Calculated properties

Calculations on monoclinic YNbO<sub>4</sub>(001) (P2/c) (film thickness 10.5 Å) with PBEsol yield an electron affinity of 3.73 eV.
With PBE, we obtain for hexagonal HfN(10-10) (P6<sub>3</sub>/mmc) (film thickness 10.9 Å) a density of states within about 0.2 eV of the Fermi level of 0.386 states/eV per atom.
With BLYP, we obtain for P substituting for S (site 1 of 2) in Cd3SSe2 (Cm) (1 in 6) (remark: doubtful) a net spin moment of the cell of 0.403 μB and a largest spin moment on one atom of 0.152 μB.
Calculations on orthorhombic ordered TaAs<sub>0.5</sub>P<sub>0.5</sub>(010) (Imm2) (film thickness 5.1 Å) with PET-MAD-S 1.6 (machine-learned potential) yield a surface energy of 2.76 J/m2.
Calculations on the (100) surface of BaAl4 (I4/mmm) (9.2 Å film) with RPBE (remark: doubtful: it includes the strain energy of another functional's geometry) yield a surface energy of 0.68 J/m2.
With PBEsol, we obtain for hexagonal MoP(11-20) (P-6m2) (film thickness 4.8 Å) a density of states within about 0.2 eV of the Fermi level of 0.419 states/eV per atom.
With r2SCAN+rVV10, we obtain for tetragonal ordered Sc<sub>0.8</sub>In<sub>0.2</sub>N (I4/m) a calculated band gap of 1.32 eV.
With rSCAN, we obtain for C40 TaGe<sub>2</sub>(0001) (film thickness 11.4 Å) a work function of 4.48 eV.
With PBEsol, we obtain for BaSrHfTiO6 (Pmm2) a bulk modulus of 152 GPa.
Calculations on a bismuth dopant on a platinum site in trigonal SnPtS<sub>4</sub> (P3m1) (1 in every 4 substituted) with LDA (remark: doubtful: it includes the strain energy of another functional's geometry) yield a substitution energy of 1.29 eV.
Calculations on a neutral selenium vacancy defect in a sheet of WSe<sub>2</sub> (cell size N<sub>atoms</sub> = 36) with PBEsol yield a height between the outermost atoms of 3.527 Å, a mean outward shift of the defect site's first shell of neighbours of -0.050 Å and a largest shift of a host atom of 0.151 Å.
Calculations on monoclinic Ni<sub>3</sub>Al<sub>4</sub> (C2/m) with vdW-DF-cx yield a density of states within about 0.2 eV of the Fermi level of 0.496 states/eV per atom.
Calculations on monoclinic ordered Bi<sub>2</sub>S<sub>1.5</sub>Te<sub>1.5</sub> (Cm) with PET-MAD-S 1.6+D3(BJ) (machine-learned potential) yield a shear modulus (Hill average) of 18.22 GPa, a Young's modulus (Hill average) of 46.42 GPa and a Poisson's ratio (Hill average) of 0.274.
With PBE, we obtain for the (010) surface of PbGeO4 (Cmmm) (13.7 Å film) an ionization energy of 7.38 eV.
Calculations on an antimony dopant on a tin site in cubic SnC<sub>7</sub> (P-43m) (1 in every 4 substituted) with PET-OMat-S (machine-learned potential) yield a substitution energy of 0.10 eV.
With PBE, we obtain for a magnesium dopant on an aluminum site (next to 3 As and 1 P) in rhombohedral ordered AlP<sub>0.5</sub>As<sub>0.5</sub> (R3m) (1 in every 14 substituted) (remark: doubtful: it includes the strain energy of another functional's geometry) a substitution energy of 1.06 eV.
With RPBE, we obtain for a nanosheet of Nb<sub>2</sub>SnPtS<sub>8</sub> a calculated band gap of 0.00 eV.
Calculations on WC-type TaC(11-20) (film thickness 7.6 Å) with PBEsol yield a work function of 4.04 eV. In experiments on TaC (Fm-3m), the work function is 3.93 eV (298 K).
With r2SCAN, we obtain for Cd substituting for Al (next to 8 Al and 4 Nb) in TiNbAl6 (P4/mmm) (1 in 24) a lattice constant a of 3.845 Å, a lattice constant c of 8.607 Å, a mean distance from the doped site to its 12 nearest neighbours of 2.871 Å and a change in volume per atom of 1.460 %.
With PET-OMAD-S (machine-learned potential), we obtain for TiHfNbC3 (P3m1) an energy of formation of -0.88 eV/atom.
With PBE, we obtain for a chlorine dopant on an oxygen site (next to 6 Mg) in tetragonal LiMg<sub>6</sub>MnO<sub>8</sub> (P4/mmm) (1 in every 16 substituted) (remark: doubtful: it includes the strain energy of another functional's geometry) a substitution energy of 4.64 eV.
With LDA, we obtain for trigonal SnGe<sub>2</sub>(11-20) (P-3m1) (6.4-Å-thick slab passivated with hydrogen) an electron affinity of 3.60 eV.
Calculations on a bromine dopant on a selenium site (next to 3 W) in hexagonal WCrSe<sub>4</sub> (P-6m2) (1 in every 16 substituted) with LAK (remark: doubtful) yield a net spin moment of the cell of 9 μB and a largest spin moment on one atom of 2.685 μB.
With PBEsol, we obtain for calcite CaCO3 (R-3c) a static permittivity of 8.7. Measurements on CaCO3 (R-3c) find a static permittivity of 8 (calcite, typical rounded value, at MHz to GHz).